According to DFT (PBEsol), the (110) facet of beta-cobalt monoaluminide (thickness t = 6.0 Å) has a mean nearest-neighbor separation of 2.421 Å, a distance between the top and bottom atomic planes of the slab of 4.163 Å and a min. internuclear distance of 2.388 Å.

According to PBE+D3(BJ), an ultrathin sheet of Sc₂Sb₂SeTe₅ [#8] (1 layer thick) has a mean nearest-neighbor separation of 2.883 Å, a thickness between the outermost atoms of 7.374 Å, a unit-cell parameter a of 3.899 Å and a unit-cell edge length b of 13.79 Å.

According to DFT (PBE), the (100) facet of InAgHf₄ [#12] (thickness t = 11.6 Å) has a mean nearest-neighbor separation of 2.992 Å, a distance between the top and bottom atomic planes of the slab of 9.687 Å and a min. internuclear distance of 2.936 Å.

At the DFT (PBE) level, the (110) surface of B2 TiRu [Pm-3m] (13.1 Å film) shows a mean nearest-neighbor separation of 2.616 Å, a distance between the top and bottom atomic planes of the slab of 10.91 Å and a min. internuclear distance of 2.523 Å.